| formula | system | functional | remark | minimum Re–Re distance within the cluster [Å] | nearest-neighbor distance to a surface H atom [Å] | Hirshfeld-partitioned net spin moment on the supported cluster [μ_B] | cluster–substrate binding energy excluding the relaxation of the detached cluster (positive = bound) [eV] |
|---|---|---|---|---|---|---|---|
| cluster of 2 Re atoms on Si(111) terminated by a single H on each top Si atom | lowest-energy configuration found, surface reaction allowed | r2SCAN+rVV10 | it reacts with the surface, and a lower structure may well be missing | 2.24 | 1.67 | 1.2 | 6.60 |